According to HSE06 hybrid DFT, FeGa2S4 [P-3m1] (spins alternating (10-10) planes) has a maximum site-projected spin moment of 3.511 Bohr magnetons.